First-principles data

rock-salt CaO with 4 Sr for Ca in 16 formula units, one quasi-random cell, stress-free, space group Fmm2, pseudocubic axes a ≤ b ≤ c by r2SCAN+rVV10 (remark: not checked against measurements) -> length of lattice vector a 4.872 angstrom, b-axis lattice constant 4.872 angstrom, lattice constant c 4.881 angstrom, V/f.u. 28.97 Å³, largest absolute difference between a cell angle and 90° 0.1 °
(100) surface of Si0.5Ge0.5 with each dimer capped by OH at silicon and H at germanium, the groups alternating sides along the row, C atom (in C3H9Si; bonded to 3 H and Si; one of 3 alike) of reacted SiHMe3 (split into C3H10OSi (with OH from the slab, with no bond to the surface) and H (on Si)), coverage 0.82 per nm² by r2SCAN ΔSCF on r2SCAN+rVV10 geometries (remark: its lab check passed, but had no case like this; one random arrangement of the alloy; other products may be lower) -> C 1s binding energy (referenced to the vacuum level of the adsorbate-free surface, calibrated to one measured line) 288.69 eV
purple gold (No. 225), phosphorus trapped by the aluminum vacancy, P next to 4 Au and 6 Al, including the vacancy's formation, P taken from P2 gas, removed Al referred to the pure element by r2SCAN+rVV10 on rescaled r2SCAN geometries (remark: not checked against measurements) -> E_sol (no ZPE) 0.16 eV, E_sol incl. r2SCAN ZPE 0.18 eV
SiO2/Si0.5Ge0.5(001) strained to Si, Si atom (bonded to 1 O at 1.67 Å, 1 Si at 2.38 Å and 1 Ge at 2.43 Å; 1.4 Å from the defect's centre; 0.6 Å into the Si0.5Ge0.5 from the interface) at an O vacancy (charge 0; 0.2 Å into the Si0.5Ge0.5 from the interface) in a stack by r2SCAN ΔSCF on HSE06 geometries (remark: atoms' shifts narrowly missed their lab check; one small model of the interface; the alloy is an ordered stand-in; the frozen core made Si's shifts 12% too large in test molecules) -> Si 2p binding energy minus its average over interior sites of the Si0.5Ge0.5 without the defect 1.32 eV
monoclinic gallia, magnesium–nitrogen complex (Mg_Ga–N_O), charge +3, spin 1/2, on the O site with 3 Ga at a mean 1.91 Å and the Ga site with 6 O at a mean 2.00 Å, about C1 symmetry, nucleus: N with 2 O at 1.34 Å and 1 Ga at 2.17 Å, part of the defect and with the most spin by r2SCAN on HSE06 geometries (remark: in a test radical the isotropic part was over 25% off the all-electron value) -> isotropic hyperfine parameter A_iso of ¹⁴N 60.7 MHz, nitrogen-14 anisotropic hyperfine parameter (A∥ − a)/2 38.4 MHz
amorphous In-Ga-Zn oxide (In:Ga:Zn = 1:2:1), Ga atom (neighbours O at 1.83, 1.84 and 1.85 Å; H at 1.65 Å; nearest metal Zn at 3.05 Å; 1.65 Å from the defect) at an O vacancy holding one H (charge -1; as H on metal; the missing O was bonded to 1 In and 2 Ga; nearest metals Ga at 1.9 Å, Ga at 1.9 Å, Zn at 3.0 Å, Ga at 3.1 Å and Ga at 3.2 Å) by r2SCAN (remark: such values missed their lab check; a learned potential made the glass; it may ionize in a larger cell; metals trap two of the electrons, and in HSE06 such forms are almost never as stable as charge +1; includes a lasting rearrangement of the glass) -> NQCC C_Q for Ga-71 10.5 MHz, electric field gradient asymmetry parameter 0.52
decomposition of Al(CH3)2Cl* to Al(CH3)2* + Cl* on the Al/Ni termination of NiAl(110) in the presence of preadsorbed aluminum (12.8 atoms/nm²), 0.94 nm² cell by harmonic transition-state theory on optB88-vdW//rev-vdW-DF2 (remark: the same calculation in rev-vdW-DF2 missed its lab check on clean surfaces' barriers; an adsorbed state may be short-lived; the surface itself rearranges; further bonds break past the saddle) -> log10 of the reverse reaction rate per site in s⁻¹ at unit coverages and 300 °C 10.2
gas-phase dissociative electron attachment e⁻ + PMe2(SiMe3) → PMe2⁻ + SiMe3 by PBE0-D3(BJ)//ωB97X-D3(BJ) (remark: not checked against measurements) -> reaction threshold energy from thermochemistry at 0 K 2.49 eV
SiH2(GeH3)-OH + OH⁻ Si-O bond-cleavage step in water, on a cluster model of SiGe, 3 further explicit waters, etchant at 1 mol/L, associative path by DLPNO-CCSD(T)/CBS//B3LYP-D4 plus ωB97M-V/SMD solvation (remark: this method missed its lab check) -> activation free energy at 25 °C (largest rise from the reactants or any earlier minimum) 65.5 kJ/mol, log₁₀(k_TST/s⁻¹) per bond (25 °C, [etchant] = 1 M) 1.3
a free-standing (001) film of 8 cation layers cut from polar orthorhombic (Pca21) Hf0.5Zr0.5O2, polar axis c, Hf and Zr in alternate planes, with 2 H2O taken up on each face per 26 Å² cell, faces named by its polarization as cut by r2SCAN on r2SCAN+rVV10 geometries (remark: the same calculation in r2SCAN+rVV10 missed its lab check; the film left that phase as it relaxed, and what it became depends on the search; rough, as the bare film leaves this phase) -> [E(slab + n H2O) − E(bare slab) − n E(H2O)]/n -1.378 eV
substitutional Se replacing the dangling-bond N of the Ga3 back-bonded site near a SiO2–polar GaN interface, 1.0 Å into the GaN from interface 2, the N face, (000-1), of GaN against SiO2 by HSE06 (remark: one site in one model; includes a wider rearrangement of the stack; its depth differs with its charge; this method missed its lab check) -> Fermi level position above the GaN VBM where the stable charge state changes between +2 and 0 0.43 eV
intergranular diffusion of Si in fcc Rh along the (321)[-111] symmetric tilt CSL boundary (Σ7) by PBEsol (remark: the same calculation in r2SCAN missed its lab check) -> [-111] diffusion activation energy, migration plus any defect formation 2.25 eV, [1-45] diffusion activation energy, migration plus any defect formation 2.47 eV